- SiCl4 adsorbate on the Si termination of NbSi2(10-12) with an existing CH3O adlayer (3.9 CH3O nm⁻²), cell cross-section 1.53 nm^2: rev-vdW-DF2 net Bader charge on the adsorbate -0.05 e, work function change on adsorption 0.12 eV, highest harmonic wavenumber of the adsorbate 585 cm-1
- HNMe2 adsorbed on a free monolayer of MoSe2, molecular adsorbate, areal density 0.66 nm⁻²: r²SCAN+rVV10 net Bader charge on the adsorbate 0.03 e, vacuum level shift on adsorption -0.35 eV
- Pt(MeCp)Me3 adsorbed on Ru(0001), with a quarter layer of O in hcp hollows (2×2), molecular adsorbate, areal density 0.99 nm⁻²: r²SCAN+rVV10 (remark: partly dissociated, with a bond stretched by over 18%) net Bader charge on the adsorbate -0.33 e, work function change on adsorption -0.95 eV
- Cu(C2H4) adsorbed on Al/Cu-terminated η2-CuAl(001) (axes b < c < a): rev-vdW-DF2 net Bader charge on the adsorbate -1.44 e, work function change on adsorption (one adsorbate per 1.23 nm²) -0.09 eV, highest harmonic wavenumber of the adsorbate 3017 cm-1
- Al(CH2CHCH2)Cl* on Al-terminated NiAl(100): rev-vdW-DF2 net Bader charge on the adsorbate -1.96 e, work function change on adsorption (one adsorbate per 1.0 nm²) 0.59 eV, highest harmonic wavenumber of the adsorbate 2948 cm-1
- Mo(N(CH3)2)4/Mo(321) with 5.4 nm⁻² of preadsorbed Si, cell cross-section 1.67 nm^2: rev-vdW-DF2 net Bader charge on the adsorbate 0.37 e, work function change on adsorption -1.53 eV, highest harmonic wavenumber of the adsorbate 3028 cm-1
- SiMe3Cl adsorbed on fluorinated bixbyite In2O3(111), with 10.1 F per nm², coverage 0.56 per nm², intact: r²SCAN+rVV10 (remark: one of several forms of this termination; at best metastable, as a reacted form is lower in r2SCAN+rVV10) net Bader charge on the adsorbate 0.12 e, vacuum level shift on adsorption -0.74 eV
- MoO2Cl2 adsorbed on bare GaSb(110), coverage 0.63 per nm², intact: r²SCAN+rVV10 net Bader charge on the adsorbate -0.64 e, vacuum level shift on adsorption 0.34 eV
- trisilylamine adsorbed on GaN(0001), with NH2 on three in four of the top Ga atoms and NH3 on the rest, coverage 0.95 per nm², intact: r²SCAN+rVV10 (remark: the slab has an unscreened polarization field) net Bader charge on the adsorbate 0.00 e, vacuum level shift on adsorption 0.06 eV
- Ir adatom, Ir(100) substrate: rev-vdW-DF2 net Bader charge on the adsorbate -0.08 e, work function change on adsorption (one adsorbate per 1.19 nm²) -0.30 eV, highest harmonic wavenumber of the adsorbate 151 cm-1
- Ru(CO)4 adsorbed on Al-terminated RuAl(100) precovered with 5.6 CH3 per nm², 1.07 nm² cell: rev-vdW-DF2 (remark: the layer rearranges into a higher form than its reference, and a lower one may exist) net Bader charge on the adsorbate -2.06 e, work function change on adsorption 0.38 eV, highest harmonic wavenumber of the adsorbate 2022 cm-1
- SiH3SiHSiH3 adsorbed on Si-terminated MnP-type RhSi(011) (axes b < a < c) precovered with 4.4 CH2CHCH2 per nm², cell cross-section 1.58 nm^2: rev-vdW-DF2 (remark: the layer rearranges into a higher form than its reference, and a lower one may exist; a pose with a barely broken bond is lower; an adsorbed state may be short-lived) net Bader charge on the adsorbate 0.26 e, work function change on adsorption -0.12 eV, highest harmonic wavenumber of the adsorbate 2140 cm-1
- O adatom on Rh(111) precovered with 6.0 P atoms per nm², cell cross-section 1.01 nm^2: rev-vdW-DF2 net Bader charge on the adsorbate -1.30 e, work function change on adsorption 0.53 eV, highest harmonic wavenumber of the adsorbate 967 cm-1
- Al(CH3)2Cl2* on Al-terminated Ni2Al3(10-11): rev-vdW-DF2 net Bader charge on the adsorbate -0.97 e, work function change on adsorption (one adsorbate per 1.21 nm²) 0.15 eV, highest harmonic wavenumber of the adsorbate 3010 cm-1
- atomic H adsorbed on Si-terminated TaSi2(10-12) precovered with 7.9 CH3O per nm², 1.53 nm² cell: rev-vdW-DF2 (remark: the surface itself rearranges; the layer rearranges into a lower form than its reference; the layer has a lower arrangement that the search missed; the search may have missed a lower arrangement of the layer; may include a further rebuilding of the surface) net Bader charge on the adsorbate -0.52 e, work function change on adsorption -0.04 eV, highest harmonic wavenumber of the adsorbate 1571 cm-1
- Ta(NMe2)5 adsorbed on fluorinated rutile SnO2(110), with 4.7 terminal F and 4.7 bridging F per nm², coverage 0.78 per nm², intact: r²SCAN+rVV10 (remark: the gap nearly closes, so it's sensitive to the cell and method) net Bader charge on the adsorbate 0.98 e, vacuum level shift on adsorption -4.10 eV, magnitude of the adsorbate's Hirshfeld spin moment 0.98 μB